{"compound": "α-Al2O3 (0001) (hydroxylated, bridging OH: 15.3 nm⁻²)", "system": "surface Al atom (bonded to 5 O, and to F of the adsorbate; 1.3 Å below the adsorbate-free surface's top heavy atom) beside reacted PF5 (split into F4HOP (with OH from the slab, with no bond to the surface) and F (on Al)), θ = 0.73 nm⁻²", "method": "PBEsol ΔSCF on r2SCAN+rVV10 geometries", "remark": "its lab check passed, but had no case like this; other products may be lower", "binding energy offset of the aluminum 2p3/2 photoemission peak from the substrate's own peak [eV]": 0.51}